Computed values

compound, system, theory, remark, "difference in vacuum energy level, positively poled face minus negatively poled face [eV]"
"substrate-free HfO2 film with a thickness of 8 cation layers, cut parallel to the (011) plane of the polar Pca21 crystal", "polar c axis, coverage of 1 H2O per 37 Å² on each face", r2SCAN on r2SCAN+rVV10 geometries, not checked against measurements; sensitive to the arrangement of H, -2.40
"substrate-free ZrO2 film with a thickness of 3 cation layers, cut parallel to the (111) plane of the polar Pca21 crystal", "polar c axis, coverage of 4 H2O per 46 Å² on each face", PBEsol on r2SCAN+rVV10 geometries, not checked against measurements; some molecules are loosely bound and turn easily; sensitive to the arrangement of H, -0.41
"substrate-free Hf0.5Zr0.5O2 film with a thickness of 5 cation layers, cut parallel to the (011) plane of the polar Pca21 crystal", "clean slab, c as the polar axis, Hf layers alternating with Zr layers", PBEsol on r2SCAN+rVV10 geometries, not checked against measurements; it may have no barrier to the lower form; only metastable, -1.30